polar o-phase (Pca21) HfO2 (111) film with 6 layers of metal ions and vacuum on both sides, polar axis c, with 1 × (OH⁻ added on the positive face and H⁺ added on the negative face), doped with 2 N for O and 1 O vacancy per 45 Å² cell, dopants in the middle layers by r²SCAN+rVV10 (remark: not checked against measurements; the doped film is only metastable) -> ⟨CN⟩(N–cation) 4, avg. bond length (N) 2.135 Å, average Bader charge on the nitrogen atoms -1.71 e, shortest distance from O vacancy to N 4.13 Å, shortest N–N distance 4.34 Å, mean bond-vector change far from the dopant atoms 0.05 Å
free-standing β-Ga2O3 (100) slab (C2/m phase) with 6 cation layers, indexed on a 12.2 × 3.0 × 5.8 Å cell, 2×1 cell, bare, doped with 2 N for O and 1 O vacancy per 35 Å² cell, dopants in the middle layers by r²SCAN+rVV10 (remark: not checked against measurements) -> ⟨CN⟩(N–cation) 4, avg. bond length (N) 1.920 Å, average Bader charge on the nitrogen atoms -1.60 e, shortest N–N distance 3.11 Å, minimum distance r_min from N to the O vacancy site 3.28 Å, mean bond-vector change far from the dopant atoms 0.03 Å